Computed values

Task: estimate the r2SCAN ΔSCF on r2SCAN+rVV10 geometries result for a surface Mo atom (bonded to 10 Mo, and to C of the adsorbate; level with the adsorbate-free surface's top heavy atom; one of 2 alike) beside intact adsorbed SiPh(OMe)3 on bare Mo(110) surface (coverage = 0.65/nm2) (remark: its lab check passed, but had no case like this).
Answer: Mo 3d5/2 core-level binding energy (CLBE, Fermi-level reference, aligned to one measured peak) 227.69 eV, Mo 3d5/2 CLS relative to the substrate component -0.21 eV, initial-state term of ΔE_B(Mo 3d5/2) relative to the substrate line -0.10 eV and final-state (screening) contribution to the Mo 3d5/2 binding energy shift from the substrate line -0.11 eV